sodium niobium oxide Na3NbO4 (C2/m) by r2SCAN+rVV10 -> formation energy -2.47 eV per atom
TaNi3 (Pmmn), (102) surface, no spin by r2SCAN -> surface energy 2.71 J/m²
thallium cadmium tin telluride Tl2CdSnTe4 (I-42m), (321)-oriented surface by r2SCAN+rVV10 -> surface energy 0.39 J/m²
AgCd2GaSe4 (Cm) by HSE06+D3 -> magnetic moment 0.00 μB per atom
Sc2Co2Al (Immm), (112) surface by r2SCAN -> work function 3.89 eV
intermetallic Mg5Tc2 (I4/mmm) by r2SCAN -> magnetic moment 0.00 μB per atom
Zn2SeO5 (C2/c) by r2SCAN -> volume 10.2 Å³ per atom
α-MnAs(20-21) slab by r2SCAN -> work function 4.71 eV
intermetallic KPt5 (P6/mmm) by r2SCAN -> shear modulus 72 GPa, Young's modulus 187 GPa
Nb4SiC3(10-10) slab (P63/mmc) by r2SCAN -> adsorption energy of CO by r2SCAN -1.409 eV
intermetallic HfV2Al4 (I4/mmm) by r2SCAN -> bulk modulus 126 GPa
Na2SiO3 (Cmc21) by G0W0 from r2SCAN -> calculated band gap by G0W0 7.58 eV
Ba3In2O5F2 (I4/mmm) by r2SCAN+rVV10 -> shear modulus 39 GPa, Young's modulus 104 GPa
intermetallic Pu2ZnBi4 (P-4m2) by r2SCAN -> density 11.29 g/cm³, energy above competing phases 13 meV/atom, cohesive energy 2.92 eV/atom, states at Fermi level 0.54 per eV per atom
magnesium cadmium selenide MgCd3Se4 (P-43m), (100)-oriented surface by r2SCAN -> surface energy 0.50 J/m²
Sr3Bi2Se6 (R-3m) by r2SCAN+rVV10 -> volume 29.8 Å³ per atom